Calculated properties

According to r2SCAN meta-GGA, Ga2SbP in I-42d has a theoretical density of 5.03 g cm⁻³, a decomposition energy (negative if stable) of 37 meV per atom and an atomisation energy per atom of 3.25 eV atom⁻¹.
According to r2SCAN meta-GGA, tetragonal PaSc3Os4 in P4/mmm has a formation energy of -0.50 eV atom⁻¹.
At the r2SCAN+rVV10 level, tetragonal CaHgCd2Se4 in I-42m shows a calculated band gap E_g of 1.33 eV.
At the r2SCAN+rVV10 level, triclinic ordered Na0.5Li0.5AsS2 in P1 shows a modulus of elasticity in shear of 15 GPa and a Young's modulus E of 37 GPa.
According to G0W0 from r2SCAN (with r2SCAN's spin-orbit coupling added), rhombohedral BaCa2(AsO4)2 in R-3m has a calculated G0W0+SOC direct band gap of 7.00 eV and a calculated energy difference between the lowest direct and fundamental quasiparticle gaps (G₀W₀ including spin–orbit coupling) of 0.00 eV.
At the HSE06, on the structure from r2SCAN+U, of the electrons alone, at long wavelengths level, cubic ZnNiFe4O8 in F-43m shows a linear birefringence of 0.015 and a refractive index of 2.207.
At the perturbation theory (r2SCAN+U) level, Li2WO4 in Fd-3m (temperature: 600, bands: hse06, carriers: electrons, doping: 19) shows a high-frequency dielectric constant used as input to AMSET of 3.2.
According to r2SCAN+rVV10, a (102) slab of orthorhombic Bi2ScS4Br in Pnma has an E_surf of 0.22 J/m2.